Calculated properties

cleavage of the Si-N bond in Si(NHSiH3)3-NH2 (Si3N4 cluster model) by aqueous HF in the presence of H3PO4, 3 further explicit waters, etchant at 1 mol/L, its parts already together, associative path
functional: ωB97M-V/SMD//B3LYP-D4
remark: this method missed its lab check; the change with temperature is unreliable; ωB97M-V's Si-N barriers are far below those from measured etch rates
largest free energy barrier at 80 °C measured from the reactants or any preceding on- or off-pathway minimum: 67.3 kJ mol⁻¹
decadic logarithm of the Eyring–Polanyi rate per bond in s⁻¹ at 80 °C with the pre-formed etchant complex at 1 mol dm⁻³: 2.9
largest free energy barrier at 160 °C measured from the reactants or any preceding on- or off-pathway minimum: 66.7 kJ mol⁻¹
decadic logarithm of the Eyring–Polanyi rate per bond in s⁻¹ at 160 °C with the pre-formed etchant complex at 1 mol dm⁻³: 4.9

wet-etch step in which H3PO4 in water breaks the Si-N bond of the SiBN cluster model Si(NH2)3-NHBH2, 3 further explicit waters, etchant at 1 mol/L, associative path
functional: ωB97M-V/SMD//B3LYP-D4
remark: this method missed its lab check; the change with temperature is unreliable; probably overstates the barrier, as another protonated group would leave first; ωB97M-V's Si-N barriers are far below those from measured etch rates
largest free energy barrier at 80 °C measured from the reactants or any preceding minimum: 99.7 kJ mol⁻¹
log10 of the pseudo-first-order Eyring rate constant per bond in s⁻¹ at 80 °C and 1 mol/L etchant: -1.9
largest free energy barrier at 160 °C measured from the reactants or any preceding minimum: 100.3 kJ mol⁻¹
log10 of the pseudo-first-order Eyring rate constant per bond in s⁻¹ at 160 °C and 1 mol/L etchant: 0.9

combined attack of HF and H3O⁺ on a Ga(OH)F(H2O)-OGa(OH)2(H2O) cluster representing Ga2O3 with Ga–O bond rupture in aqueous medium, 3 further explicit waters, etchant at 1 mol/L, its parts already together, a path on which the metal first binds the new group
functional: ωB97M-V/SMD//B3LYP-D4
remark: this method missed its lab check; the change with temperature is unreliable; the metal has fewer neighbors than in many solids, so may react far more easily than its film; the metal may hold too few waters; ωB97M-V's barriers on metals are below measured ones; forms with a further bridge, which can be much lower, were left out
largest free energy barrier at 80 °C measured from the reactants or any preceding minimum: 48.8 kJ mol⁻¹
decadic logarithm of the Eyring–Polanyi rate per bond in s⁻¹ at 80 °C with the pre-formed etchant complex at 1 mol dm⁻³: 5.6

aqueous-phase scission of the Si-O linkage by F⁻ in the Si(CH3)3-OSiH3 cluster representing a low-κ organosilicate dielectric, 3 further explicit waters, etchant at 1 mol/L, associative path
functional: ωB97M-V/SMD//B3LYP-D4
remark: this method missed its lab check; the change with temperature is unreliable
largest free energy barrier at 80 °C measured from the reactants or any preceding minimum: 97.0 kJ mol⁻¹
log10 of the pseudo-first-order Eyring rate constant per bond in s⁻¹ at 80 °C and 1 mol/L etchant: -1.5

aqueous cleavage of the Si-O bond of Si(OH)3-OCH3 (a cluster model of deposited SiO2) by OH⁻, 3 further explicit waters, etchant at 1 mol/L, associative path
functional: ωB97M-V/SMD//B3LYP-D4
remark: this method missed its lab check; the change with temperature is unreliable
largest free energy barrier at 80 °C measured from the reactants or any preceding minimum: 49.1 kJ mol⁻¹
log10 of the pseudo-first-order Eyring rate constant per bond in s⁻¹ at 80 °C and 1 mol/L etchant: 5.6

wet-etch step in which HBr in water breaks the W-O bond of the WO3 cluster model WO2(OH)-OWO2OH, 3 further explicit waters, etchant at 1 mol/L, its parts already together, a path on which the metal first binds the new group
functional: ωB97M-V/SMD//B3LYP-D4
remark: this method missed its lab check; the change with temperature is unreliable; the metal has fewer neighbors than in many solids, so may react far more easily than its film; the metal may hold too few waters; ωB97M-V's barriers on metals are below measured ones; forms with a further bridge, which can be much lower, were left out
largest free energy barrier at 80 °C measured from the reactants or any preceding minimum: 43.6 kJ mol⁻¹
decadic logarithm of the Eyring–Polanyi rate per bond in s⁻¹ at 80 °C with the pre-formed etchant complex at 1 mol dm⁻³: 6.4

wet-etch step in which NH3 in water breaks the Ge-O bond of the GeO2 cluster model Ge(OH)3-OGe(OH)3, 3 further explicit waters, etchant at 1 mol/L, associative path
functional: ωB97M-V/SMD//B3LYP-D4
remark: this method missed its lab check; the change with temperature is unreliable
largest free energy barrier at 80 °C measured from the reactants or any preceding minimum: 70.6 kJ mol⁻¹
log10 of the pseudo-first-order Eyring rate constant per bond in s⁻¹ at 80 °C and 1 mol/L etchant: 2.4

Ge-Ge bond-breaking step in germanium etching by aqueous F⁻ (cluster model GeH2F-GeH3), 3 further explicit waters, etchant at 1 mol/L, direct path with no adduct
functional: ωB97M-V/SMD//B3LYP-D4
remark: this method missed its lab check; the change with temperature is unreliable; ωB97M-V's barriers for Ge and SiGe are far above those from measured etch rates
largest free energy barrier at 80 °C measured from the reactants or any preceding minimum: 138.2 kJ mol⁻¹
log10 of the pseudo-first-order Eyring rate constant per bond in s⁻¹ at 80 °C and 1 mol/L etchant: -7.6

NH3-assisted hydrolysis of the Si–H bond of the silicon cluster model SiH(SiH3)2-H in aqueous solution, 3 further explicit waters, etchant at 1 mol/L, associative path
functional: ωB97M-V/SMD//B3LYP-D4
remark: this method missed its lab check; the change with temperature is unreliable
largest free energy barrier at 80 °C measured from the reactants or any preceding minimum: 104.2 kJ mol⁻¹
log10 of the pseudo-first-order Eyring rate constant per bond in s⁻¹ at 80 °C and 1 mol/L etchant: -2.5

aqueous cleavage of the Si-O bond of Si(OSiH3)F2-OSiH3 (a cluster model of SiO2) by water (helped by NH4⁺), 3 further explicit waters, etchant at 1 mol/L, associative path
functional: ωB97M-V/SMD//B3LYP-D4
remark: this method missed its lab check; the change with temperature is unreliable
largest free energy barrier at 80 °C measured from the reactants or any preceding minimum: 66.9 kJ mol⁻¹
log10 of the pseudo-first-order Eyring rate constant per bond in s⁻¹ at 80 °C and 1 mol/L etchant: 3.0

Ge-H bond cleavage in GeH2(SiH3)-H (a cluster model of SiGe) by F⁻ in aqueous solution, 3 further explicit waters, etchant at 1 mol/L, direct path with no adduct
functional: ωB97M-V/SMD//B3LYP-D4
remark: this method missed its lab check; the change with temperature is unreliable; ωB97M-V's barriers for Ge and SiGe are far above those from measured etch rates
largest free energy barrier at 80 °C measured from the reactants or any preceding minimum: 188.6 kJ mol⁻¹
log10 of the pseudo-first-order Eyring rate constant per bond in s⁻¹ at 80 °C and 1 mol/L etchant: -15.0

OH⁻-mediated Si–O bond scission in the SiO2 model cluster SiF3-OSi(OH)2F in water, 3 further explicit waters, etchant at 1 mol/L, associative path
functional: ωB97M-V/SMD//B3LYP-D4
remark: this method missed its lab check; the change with temperature is unreliable
largest free energy barrier at 80 °C measured from the reactants or any preceding minimum: 72.8 kJ mol⁻¹
log10 of the pseudo-first-order Eyring rate constant per bond in s⁻¹ at 80 °C and 1 mol/L etchant: 2.1

F⁻-mediated splitting of Si(OSiH3)2F-OSiH3 (SiO2 model cluster) at its Si–O bond under aqueous conditions, 3 further explicit waters, etchant at 1 mol/L, associative path
functional: ωB97M-V/SMD//B3LYP-D4
remark: this method missed its lab check; the change with temperature is unreliable
largest free energy barrier at 80 °C measured from the reactants or any preceding minimum: 91.6 kJ mol⁻¹
log10 of the pseudo-first-order Eyring rate constant per bond in s⁻¹ at 80 °C and 1 mol/L etchant: -0.7

wet-etch step in which HCl in water breaks the Ge-O bond of the GeO2 cluster model GeCl(OH)2-OGeH3, 3 further explicit waters, etchant at 1 mol/L, its parts already together, associative path
functional: ωB97M-V/SMD//B3LYP-D4
remark: this method missed its lab check; the change with temperature is unreliable
largest free energy barrier at 80 °C measured from the reactants or any preceding minimum: 42.9 kJ mol⁻¹
decadic logarithm of the Eyring–Polanyi rate per bond in s⁻¹ at 80 °C with the pre-formed etchant complex at 1 mol dm⁻³: 6.5

the aqueous oxidation of the Si-Si bond of SiF-Si at a corner of a ten-atom cage cut from silicon and capped with H, as on a (111) face (a cluster model of silicon) by peracetic acid, 3 further explicit waters, etchant at 1 mol/L, multistep oxidation
functional: ωB97M-V/SMD//B3LYP-D4
remark: this method missed its lab check; the change with temperature is unreliable
largest free energy barrier at 80 °C measured from the reactants or any preceding minimum: 96.1 kJ mol⁻¹
log10 of the pseudo-first-order Eyring rate constant per bond in s⁻¹ at 80 °C and 1 mol/L etchant: -1.4

scission of the B–O bond in the borosilicate glass model cluster B(OH)2-OSi(OH)3 by aqueous H2F3⁻, 3 further explicit waters, etchant at 1 mol/L, associative path
functional: ωB97M-V/SMD//B3LYP-D4
remark: this method missed its lab check; the change with temperature is unreliable
largest free energy barrier at 80 °C measured from the reactants or any preceding minimum: 46.8 kJ mol⁻¹
log10 of the pseudo-first-order Eyring rate constant per bond in s⁻¹ at 80 °C and 1 mol/L etchant: 5.9

aqueous cleavage of the Si-N bond of Si(OH)2-NH in the ring Si(OH)2NH(SiH2NH)2 (a cluster model of silicon nitride) by HF with H3O⁺, 3 further explicit waters, etchant at 1 mol/L, its parts already together, associative path
functional: ωB97M-V/SMD//B3LYP-D4
remark: this method missed its lab check; the change with temperature is unreliable; ωB97M-V's Si-N barriers are far below those from measured etch rates
largest free energy barrier at 80 °C measured from the reactants or any preceding minimum: 31.5 kJ mol⁻¹
decadic logarithm of the Eyring–Polanyi rate per bond in s⁻¹ at 80 °C with the pre-formed etchant complex at 1 mol dm⁻³: 8.2

aqueous Ge–Ge bond scission in the Ge model cluster GeHF2–GeH3 by HF, 3 further explicit waters, etchant at 1 mol/L, associative path
functional: ωB97M-V/SMD//B3LYP-D4
remark: this method missed its lab check; the change with temperature is unreliable; the vibrations don't confirm a saddle; ωB97M-V's barriers for Ge and SiGe are far above those from measured etch rates
largest free energy barrier at 80 °C measured from the reactants or any preceding minimum: 170.1 kJ mol⁻¹
log10 of the pseudo-first-order Eyring rate constant per bond in s⁻¹ at 80 °C and 1 mol/L etchant: -12.3

the aqueous cleavage of the Si-N bond of Si(NHSiH3)2(OH)-NHSiH3 (a cluster model of silicon nitride) by H2PO4⁻, 3 further explicit waters, etchant at 1 mol/L, associative path
functional: ωB97M-V/SMD//B3LYP-D4
remark: this method missed its lab check; the change with temperature is unreliable; ωB97M-V's Si-N barriers are far below those from measured etch rates
largest free energy barrier at 80 °C measured from the reactants or any preceding minimum: 64.9 kJ mol⁻¹
log10 of the pseudo-first-order Eyring rate constant per bond in s⁻¹ at 80 °C and 1 mol/L etchant: 3.3
largest free energy barrier at 160 °C measured from the reactants or any preceding minimum: 81.7 kJ mol⁻¹
log10 of the pseudo-first-order Eyring rate constant per bond in s⁻¹ at 160 °C and 1 mol/L etchant: 3.1

aqueous cleavage of the Si-O bond of Si(OH)-O at a corner of the cube Si8O12, whose other corners bear H (a cluster model of SiO2) by F⁻, 3 further explicit waters, etchant at 1 mol/L, associative path
functional: ωB97M-V/SMD//B3LYP-D4
remark: this method missed its lab check; the change with temperature is unreliable; B3LYP-D4 and ωB97M-V disagree, so the saddle may be misplaced
largest free energy barrier at 80 °C measured from the reactants or any preceding minimum: 122.8 kJ mol⁻¹
log10 of the pseudo-first-order Eyring rate constant per bond in s⁻¹ at 80 °C and 1 mol/L etchant: -5.3

silicon–hydrogen bond hydrolysis in Si(OH)3-H by liquid water, 3 further explicit waters, in pure water, associative path
functional: ωB97M-V/SMD//B3LYP-D4
remark: this method missed its lab check; the change with temperature is unreliable
largest free energy barrier at 80 °C measured from the reactants or any preceding minimum: 115.2 kJ mol⁻¹
log10 of the per-bond transition state theory rate in s⁻¹ at 80 °C in pure H2O: -4.2
largest free energy barrier at 160 °C measured from the reactants or any preceding minimum: 129.0 kJ mol⁻¹
log10 of the per-bond transition state theory rate in s⁻¹ at 160 °C in pure H2O: -2.6

splitting of the Si(OH)3-OB(OH)2 cluster (borosilicate glass model) at its Si-O linkage by F⁻ in aqueous medium, 3 further explicit waters, etchant at 1 mol/L, associative path
functional: ωB97M-V/SMD//B3LYP-D4
remark: this method missed its lab check; the change with temperature is unreliable
largest free energy barrier at 80 °C measured from the reactants or any preceding minimum: 57.7 kJ mol⁻¹
log10 of the pseudo-first-order Eyring rate constant per bond in s⁻¹ at 80 °C and 1 mol/L etchant: 4.3

aqueous reaction of water with the SiGe model cluster GeF3-SiH3 that breaks the Ge–Si bond, 3 further explicit waters, in pure water, associative path
functional: ωB97M-V/SMD//B3LYP-D4
remark: this method missed its lab check; the change with temperature is unreliable; ωB97M-V's barriers for Ge and SiGe are far above those from measured etch rates
largest free energy barrier at 80 °C measured from the reactants or any preceding minimum: 199.5 kJ mol⁻¹
log10 of the per-bond transition state theory rate in s⁻¹ at 80 °C in pure H2O: -16.6
largest free energy barrier at 160 °C measured from the reactants or any preceding minimum: 212.7 kJ mol⁻¹
log10 of the per-bond transition state theory rate in s⁻¹ at 160 °C in pure H2O: -12.7

the aqueous cleavage of the Si-N bond of Si(NH2)3-NHBH2 (a cluster model of SiBN) by acid hydrolysis with H3O⁺, 3 further explicit waters, etchant at 1 mol/L, associative path
functional: ωB97M-V/SMD//B3LYP-D4
remark: this method missed its lab check; the change with temperature is unreliable; probably overstates the barrier, as another protonated group would leave first; ωB97M-V's Si-N barriers are far below those from measured etch rates
largest free energy barrier at 80 °C measured from the reactants or any preceding minimum: 122.5 kJ mol⁻¹
log10 of the pseudo-first-order Eyring rate constant per bond in s⁻¹ at 80 °C and 1 mol/L etchant: -5.2
largest free energy barrier at 160 °C measured from the reactants or any preceding minimum: 123.6 kJ mol⁻¹
log10 of the pseudo-first-order Eyring rate constant per bond in s⁻¹ at 160 °C and 1 mol/L etchant: -2.0

aqueous cleavage of the Ge-Ge bond of GeH2(GeH3)-GeH3 (a cluster model of germanium) by water (helped by F⁻), 3 further explicit waters, etchant at 1 mol/L, direct path with no adduct
functional: ωB97M-V/SMD//B3LYP-D4
remark: this method missed its lab check; the change with temperature is unreliable; ωB97M-V's barriers for Ge and SiGe are far above those from measured etch rates
largest free energy barrier at 80 °C measured from the reactants or any preceding minimum: 161.0 kJ mol⁻¹
log10 of the pseudo-first-order Eyring rate constant per bond in s⁻¹ at 80 °C and 1 mol/L etchant: -10.9

Si–N bond cleavage in the silicon nitride cluster model SiF3-N(SiH3)2 by F⁻ with NH4⁺ in aqueous solution, 3 further explicit waters, etchant at 1 mol/L, its parts already together, associative path
functional: ωB97M-V/SMD//B3LYP-D4
remark: this method missed its lab check; the change with temperature is unreliable; ωB97M-V's Si-N barriers are far below those from measured etch rates
largest free energy barrier at 80 °C measured from the reactants or any preceding minimum: 41.1 kJ mol⁻¹
decadic logarithm of the Eyring–Polanyi rate per bond in s⁻¹ at 80 °C with the pre-formed etchant complex at 1 mol dm⁻³: 6.8

aqueous cleavage of the Si-O bond of Si(OH)-O at a corner of the cube Si8O12, whose other corners bear H (a cluster model of SiO2) by water, 3 further explicit waters, in pure water, associative path
functional: ωB97M-V/SMD//B3LYP-D4
remark: this method missed its lab check; the change with temperature is unreliable
largest free energy barrier at 80 °C measured from the reactants or any preceding minimum: 108.4 kJ mol⁻¹
log10 of the per-bond transition state theory rate in s⁻¹ at 80 °C in pure H2O: -3.2
largest free energy barrier at 160 °C measured from the reactants or any preceding minimum: 123.8 kJ mol⁻¹
log10 of the per-bond transition state theory rate in s⁻¹ at 160 °C in pure H2O: -2.0

wet-etch step in which HCl in water breaks the Si-O bond of the SiO2 cluster model Si(OSiH3)(OH)2-OSiH3, 3 further explicit waters, etchant at 1 mol/L, its parts already together, associative path
functional: ωB97M-V/SMD//B3LYP-D4
remark: this method missed its lab check; the change with temperature is unreliable
largest free energy barrier at 80 °C measured from the reactants or any preceding minimum: 95.2 kJ mol⁻¹
decadic logarithm of the Eyring–Polanyi rate per bond in s⁻¹ at 80 °C with the pre-formed etchant complex at 1 mol dm⁻³: -1.2

combined attack of HF and H3O⁺ on a Sc(OH)2(H2O)-NHSc(OH)2(H2O) cluster representing ScN with Sc–N bond rupture in aqueous medium, 3 further explicit waters, etchant at 1 mol/L, its parts already together, a path on which the metal first binds the new group
functional: ωB97M-V/SMD//B3LYP-D4
remark: this method missed its lab check; the change with temperature is unreliable; rough, as its top isn't a saddle; the metal has fewer neighbors than in many solids, so may react far more easily than its film; the metal may hold too few waters; ωB97M-V's barriers on metals are below measured ones; forms with a further bridge, which can be much lower, were left out
largest free energy barrier at 80 °C measured from the reactants or any preceding minimum: 68.8 kJ mol⁻¹
decadic logarithm of the Eyring–Polanyi rate per bond in s⁻¹ at 80 °C with the pre-formed etchant complex at 1 mol dm⁻³: 2.7

wet-etch step in which NH3 in water breaks the Si-O bond of the SiO2 cluster model Si(OH)F2-OSiH3, 3 further explicit waters, etchant at 1 mol/L, associative path
functional: ωB97M-V/SMD//B3LYP-D4
remark: this method missed its lab check; the change with temperature is unreliable
largest free energy barrier at 80 °C measured from the reactants or any preceding on- or off-pathway minimum: 80.7 kJ mol⁻¹
log10 of the pseudo-first-order Eyring rate constant per bond in s⁻¹ at 80 °C and 1 mol/L etchant: 0.9

F⁻-mediated splitting of Zr(OH)3-OZr(OH)3 (ZrO2 model cluster) at its Zr–O bond under aqueous conditions, 3 further explicit waters, etchant at 1 mol/L, a path on which the metal first binds the new group
functional: ωB97M-V/SMD//B3LYP-D4
remark: this method missed its lab check; the change with temperature is unreliable; the metal has fewer neighbors than in many solids, so may react far more easily than its film; the metal may hold too few waters; ωB97M-V's barriers on metals are below measured ones; forms with a further bridge, which can be much lower, were left out
largest free energy barrier at 80 °C measured from the reactants or any preceding on- or off-pathway minimum: 55.2 kJ mol⁻¹
log10 of the pseudo-first-order Eyring rate constant per bond in s⁻¹ at 80 °C and 1 mol/L etchant: 4.7

Si–O bond cleavage in the silicon oxynitride cluster model Si(NH2)3-OSiH3 by HF together with H3O⁺ in aqueous solution, 3 further explicit waters, etchant at 1 mol/L, its parts already together, associative path
functional: ωB97M-V/SMD//B3LYP-D4
remark: this method missed its lab check; the change with temperature is unreliable; probably overstates the barrier, as another protonated group would leave first
largest free energy barrier at 80 °C measured from the reactants or any preceding on- or off-pathway minimum: 98.5 kJ mol⁻¹
decadic logarithm of the Eyring–Polanyi rate per bond in s⁻¹ at 80 °C with the pre-formed etchant complex at 1 mol dm⁻³: -1.7